DFT results

Compound & Space group & System & Method & Result \\
\hline
Mn5Ga2B2 & Cmce & (001) surface, ending in half a plane of MnGa2 over B & r²SCAN & atom-projected moment m of the Mn atoms closest to the surface 3.92 μB \\
VZnSF$_{5}$ (001) surface & P$\bar{1}$, #2 & outermost layer half a plane of S, subsurface half a plane of S and Zn & r²SCAN & atom-projected moment m of the V atoms closest to the surface 1.26 μB \\
Zn$_{2}$CoLa (010) surface & Cmcm, #63 & outermost layer La, subsurface 2 Zn & r²SCAN & atom-projected moment m of the Co atoms closest to the surface 1.69 μB \\
Al$_{3}$Rh$_{4}$Ni (101) surface & P4/mmm, #123 & outermost layer half a plane of Al, subsurface 2 Rh & r²SCAN & atom-projected moment m of the Ni atoms closest to the surface 0.92 μB \\
cubic Laves phase Co$_{2}$Y (100) surface & - & outermost layer half a plane of Co, subsurface Y & r²SCAN & atom-projected moment m of the Co atoms closest to the surface 1.78 μB; atom-projected moment m of the Y atoms closest to the surface 0.30 μB \\
NiVSi (001) surface & Pnma, #62 & outermost layer V, subsurface Si & r²SCAN & atom-projected moment m of the V atoms closest to the surface 2.00 μB \\
UAsP (100) surface & P4/nmm, #129 & outermost layer UAsP, subsurface UAsP & r²SCAN & atom-projected moment m of the U atoms closest to the surface 1.90 μB \\
Mn5Si2 & P41212 & (100) surface, ending in Mn over Si & r²SCAN & atom-projected moment m of the Mn atoms closest to the surface 3.72 μB \\
AuEu$_{2}$Ge$_{3}$ (111) surface & Fmmm, #69 & outermost layer 2 Ge, subsurface 2 Eu & r²SCAN & atom-projected moment m of the Eu atoms closest to the surface 6.81 μB \\
CoY$_{3}$O$_{6}$ (100) surface & Cmc2$_{1}$, #36 & outermost layer half a plane of O, subsurface Y, half a plane of O and YCoO$_{2}$ & r²SCAN+U & atom-projected moment m of the Co atoms closest to the surface 2.84 μB \\
Fe$_{2}$LaSi$_{2}$ (101) surface & I4/mmm, #139 & outermost layer Si, subsurface Fe & r²SCAN & atom-projected moment m of the Fe atoms closest to the surface 2.18 μB \\
MnCu$_{2}$SiSe$_{4}$ (010) surface & Pmn2$_{1}$, #31 & outermost layer 2 Se, subsurface 2 Cu & r²SCAN & atom-projected moment m of the Mn atoms closest to the surface 4.27 μB \\
CePt & Cmcm & (001) surface, ending in CePt over CePt & r²SCAN & atom-projected moment m of the Ce atoms closest to the surface 1.07 μB \\
ZrCuF$_{6}$ (100) surface & P$\bar{1}$, #2 & outermost layer half a plane of Cu, subsurface F & r²SCAN & atom-projected moment m of the Cu atoms closest to the surface 0.76 μB \\
Na4CoO4 & P-1, triclinic & (110) slab, Na-terminated, with O beneath & r²SCAN+U & atom-projected moment m of the O atoms closest to the surface 0.40 μB; atom-projected moment m of the Co atoms closest to the surface 2.97 μB \\
CoCaSrF$_{7}$ (100) surface & Pnma, #62 & outermost layer F, subsurface CaF$_{4}$ & r²SCAN+U & atom-projected moment m of the Co atoms closest to the surface 3.00 μB \\